r²SCAN+rVV10 with HSE06 band edges run on Pm-3m LaSn3(110) on P63/mmc BN(0001), fit 2 (remark: this method failed a lab check: a barrier's change between two metals on one substrate) finished: electron barrier = 1.52 eV, hole barrier = 4.00 eV